First-principles data

gaseous NMe⁺, rearranged, cation of: methylnitrogen by ωB97M-V//ωB97X-D3(BJ) → multiplicity of the most stable spin state 2
clean Cu(111), Br atom (bonded to Zr, and to Cu of the surface; one of 2 alike) of intact adsorbed ZrBr4, coverage 1.14 × 10¹⁴ cm⁻² by r²SCAN+rVV10 → interatomic distance between bonded Br and Zr atoms 2.63 angstrom, r(Br_ads–Cu_surf) 2.58 angstrom, vertical position with respect to the top non-H surface atom prior to adsorption 2.7 angstrom